{"compound": "rhombohedral ordered Mg0.4Cd0.2Zn0.4O", "space_group": "R-3m, rhombohedral", "system": "+1.5% uniaxial strain parallel to [1-100]", "method": "PBEsol", "strain energy [meV atom⁻¹]": 1.365, "uniaxial stress (+ tensile, − compressive) [GPa]": 2.983}
{"compound": "W2ZnSe4", "space_group": "Fd-3m", "method": "PET-MAD-S 1.6 (machine-learned potential)", "bulk elastic modulus [GPa]": 104}
{"compound": "cubic Ag1 Cd1 Sc1 Y1", "space_group": "F-43m, cubic", "method": "LDA", "average volume per atom [Å³ per atom]": 21}
{"compound": "orthorhombic N5 Nb4 V1", "space_group": "Amm2, orthorhombic", "method": "PBEsol", "remark": "without LO-TO splitting", "highest-frequency Γ mode without LO–TO splitting [1/cm]": 588}